Computed values

formula  case  functional  remark  isotropic ²⁹Si hyperfine parameter A_iso [MHz]  anisotropic part b of the silicon-29 hyperfine interaction (where A∥ = a + 2b) [MHz]
elemental silicon  complex formed by substitutional tin and substitutional zinc, charge -1, spin 1/2, about C3v symmetry, nucleus: Si with 1 Zn at 2.33 Å and 3 Si at 2.33 to 2.35 Å, 3.83 Å from the atom with the most spin, mean of 3 alike  PBEsol on HSE06 geometries  the isotropic part lacks core polarization  -4.97  -3.33